SiO2/4H-SiC stack with (0001) and (000-1) interfaces (model 3), O atom (bonded to 2 Si at 1.65 to 1.67 Å with an angle of 136°; 1.0 Å into the amorphous SiO2 from the interface at the Si face (0001) of 4H-SiC) in a stack / HSE06 ΔSCF (remark: atoms' shifts narrowly missed their lab check; one small model of the interface) / O 1s core-electron binding energy shift (ΔCEBE), with the a-SiO2 interior average set to zero -0.76 eV
H transfer from adsorbed CH3CH2OH to adsorbed acac, giving Hacac* + CH3CH2O*, on Rh(111), Hacac: acetylacetone (enol), acac: acetylacetonate / optB88-vdW//rev-vdW-DF2 (remark: the same calculation in rev-vdW-DF2 missed its lab check; a lower minimum lies just before the saddle) / E_a relative to separately adsorbed reactants 0.13 eV